DFT results

According to DFT-r2SCAN, a sheet of PtSSe (P-3m1) (2 layers) (remark: doubtful) has an electron affinity of 5.41 eV.
According to DFT-PBEsol, the tetragonal scheelite bismuth vanadate(101) surface (4.7 Å thick) has an electron affinity of 3.58 eV.
According to DFT-r2SCAN, the Rb₂AgTaS₄(010) surface (Fddd, orthorhombic) (13.5 Å thick) has an electron affinity of 2.74 eV.
At the DFT-r2SCAN level, the RuWO₅(110) surface (Amm2, orthorhombic) (5.4 Å thick) shows an electron affinity of 6.10 eV.
According to r2SCAN+D3(BJ)-ATM, the Na₂PtS₂(010) surface (Immm, orthorhombic) (16.5 Å thick) has an electron affinity of 4.76 eV.
According to DFT-HSE06, the neutral point defect Va_S (site 2 of 3) in a sheet of Bi₅SbS₃Te₆ (30-atom simulation cell) (remark: doubtful: the cells may differ in a second way, such as a distortion that only some of them made, so their differences needn't come from the stated change) has an electron affinity of 4.10 eV.
According to DFT-r2SCAN, the (101) surface plane of cadmium telluride (CdTe) (P4₂/mnm, tetragonal) (11.9 Å thick) has an electron affinity of 3.79 eV. In experiments on CdTe (zinc blende, F-43m), the electron affinity is 4.3 eV.
According to DFT-PBEsol, the (100) surface of BiAs3Se6 (P21/m) (21.9 Å film) has an electron affinity of 4.86 eV.
According to DFT-r2SCAN, the BaCu₂HfSe₄(010) surface (I222, orthorhombic) (11.5 Å thick) has an electron affinity of 3.89 eV.
According to r2SCAN+D3(BJ), the (010) surface plane of yttrium niobate (YNbO₄) (P2/c, monoclinic) (10.8 Å thick) has an electron affinity of 3.64 eV.
According to HISS, a sheet of Sb2SSeTe (C2/m) (1 layer) has an electron affinity of 4.53 eV.
According to HSE12, a (010) film of BeHg4Te5 (about 9 Å thick (on the ordered crystal's own axes), with S for the outermost Te) has an electron affinity of 4.42 eV.
At the SOGGA level, the Fr₂TaOCl₅(100) surface (I4mm, tetragonal) (10.6 Å thick) shows an electron affinity of 3.89 eV.
At the r2SCAN+D3(BJ) level, an isolated sheet of tetragonal antiperovskite Li₂HOCl (layer count 1) (remark: doubtful) shows an electron affinity of 4.51 eV.
At the TASK level, the Sr₂SnO₂S₂(010) surface (C2/m, monoclinic) (9.5 Å thick) shows an electron affinity of 0.48 eV.
According to vdW-DF2, the (010) surface of InBNP (Cm) (4.5 Å film) has an electron affinity of 4.82 eV.
According to r2SCAN+rVV10, an isolated sheet of Pt₃TeS₅ (Cm, monoclinic) (2-layer-thick film) (remark: doubtful) has an electron affinity of 4.31 eV.
At the HISS level, the ordered Sr₀.₅Ca₀.₅O₂(010) surface (C2/m, monoclinic) (9.5 Å thick) shows an electron affinity of 0.64 eV.
At the r2SCAN+D3(BJ) level, the CaGeSeO₆(11-20) surface (P312, trigonal) (9.8 Å thick) shows an electron affinity of 4.78 eV.
According to HSE06+D3(BJ), an isolated sheet of SnGeBi₄Se₈ (Cm, monoclinic) (layer count 1) (remark: doubtful) has an electron affinity of 5.75 eV.
At the DFT-r2SCAN level, the neutral point defect Va_F (site 5 of 6) in a sheet of CaSb₂F₁₂ (30-atom simulation cell) (remark: doubtful) shows an electron affinity of 6.80 eV.
At the DFT-HSE06 level, the Ga₃AlN₂P₂(11-20) surface (R3m, rhombohedral) (8.8 Å thick) shows an electron affinity of 4.21 eV.
At the DFT-r2SCAN level, the Cs₂AuH₅(100) surface (I4mm, tetragonal) (6.2 Å thick) shows an electron affinity of 1.00 eV.
At the sX-LDA level, the RuPSe(010) surface (P2₁/c, monoclinic) (5.9 Å thick) shows an electron affinity of 4.91 eV.
According to rVV10, an isolated sheet of ordered In₀.₅Ga₀.₅Se (Pmm2, orthorhombic) (layer count 1) has an electron affinity of 4.61 eV.
According to DFT-PBEsol, the Tl₄ZrTe₄(110) surface (C2/m, monoclinic) (16.2 Å thick) has an electron affinity of 3.94 eV.
At the EV93 level, the (101) surface plane of YTOS (Y₂Ti₂O₅S₂) (I4/mmm, tetragonal) (11.1 Å thick) shows an electron affinity of 3.18 eV.
At the r2SCAN+SOC level, the K₂Pd₃Te₄(001) surface (Fmmm, orthorhombic) (13.5 Å thick) shows an electron affinity of 2.99 eV.
According to SG4, the RaGaAs(11-20) surface (P3m1, trigonal) (6.5 Å thick) has an electron affinity of 2.58 eV.
At the DFT-PBEsol level, the AgInZrTe₃(010) surface (P2₁/m, monoclinic) (8.2 Å thick) shows an electron affinity of 4.31 eV.
At the DFT-HSE06 level, the ordered Rb₀.₅K₀.₅Cl(110) surface (Fm-3m, cubic) (10.8 Å thick) shows an electron affinity of 0.98 eV.
According to DFT-HSE06, an isolated sheet of Ge₂SnF₈ (C2/m, monoclinic) (2-layer-thick film) has an electron affinity of 3.01 eV.